According to vdW-DF3-opt2, K2PdCl3Br [Amm2] has an energy of formation of -1.5 eV per atom.

According to DFT (LDA), NiMoF6 [R-3] (remark: doubtful: it relaxed to a cell whose proportions differ from the given one's by over 8%; without LO-TO splitting) has a top optical phonon of 597 cm⁻¹.

At the PET-MAD-S 1.6+D3(BJ) (machine-learned potential) level, monoclinic SnPtS2Se2 [C2/m] (-1.6% uniaxial strain along [001]) shows a lowest optical phonon at the zone centre (negative if imaginary) of 87.59 cm⁻¹.

According to hybrid DFT (HSE06), cubic BaLaAuGa [F-43m] has an elastic constant C44 of 20.47 GPa, a Poisson's ratio (Hill average) of 0.308, a longitudinal speed of sound in a polycrystal of 3.017 km/s, a transverse speed of sound in a polycrystal of 1.590 km/s and an elastic Debye temperature of 170.8 K.

At the CAM-B3LYP level, tetragonal AgTl4AlSe8 [P-42m] (on the lattice of AgIn4AlSe8) shows a computed band gap of 3.1 eV.

At the hybrid DFT (HSE06) level, FeB-type TiSi [Pnma] shows a density of states within about 0.2 eV of the Fermi level of 0.179 states/eV per atom.

According to DFT (PBEsol), tetragonal LaCu2GeSi [I4mm] has a resistivity times mean free path, ρλ (in the basal plane) of 16.53 10⁻¹⁶ Ω m², a resistivity times mean free path, ρλ (along c) of 13.43 10⁻¹⁶ Ω m², a Poisson's ratio (Hill average) of 0.254, a longitudinal speed of sound in a polycrystal of 5.309 km/s, a transverse speed of sound in a polycrystal of 3.048 km/s and an elastic Debye temperature of 391.5 K.

At the hybrid DFT (HSE06) level, monoclinic Ag2LuGaSe2Te2 [C2] shows a density of 5.958 g/cm³, a mean distance to the nearest neighbour of 2.586 Å, a lattice constant a of 8.775 Å, a lattice constant b of 12.37 Å, a lattice constant c of 6.244 Å and a β of the conventional cell of 134.1 °.

At the DFT (LDA) level, monoclinic CoPtAl2 [P21] shows a net moment of 0.0 μB per atom.

At the DFT (PBEsol) level, tetragonal HfTiCN [I41md] shows a density of states within about 0.2 eV of the Fermi level of 0.293 states/eV per atom, a shear modulus (Hill average) of 196.3 GPa, a Young's modulus (Hill average) of 473.1 GPa, an elastic constant C11 of 579.2 GPa, an elastic constant C12 of 117.1 GPa and an elastic constant C13 of 118.1 GPa.

At the MACE-MPA-0 (machine-learned potential) level, hexagonal VIrCo [P63/mmc] (-1.5% biaxial strain in the (0001) plane) (remark: without LO-TO splitting) shows a top optical phonon of 247 cm⁻¹.

According to PET-OMat-S (machine-learned potential), rhombohedral Rb4PI [R-3m] has a bulk modulus of 8 GPa.